| Compound | Space group | Theory | Enthalpy of formation [eV/atom] |
|---|---|---|---|
| cesium potassium antimonide (CsK₂Sb) | No. 164 | HSE06+D3 | -0.51 |
| RbSnTe2 | I-42m | r2SCAN+rVV10 | -0.69 |
| NaRb₂AsCl₆ | No. 225 | r2SCAN+rVV10 | -1.72 |
| Ga₂Co₂ZrSc₃ | No. 224 | r2SCAN | -0.50 |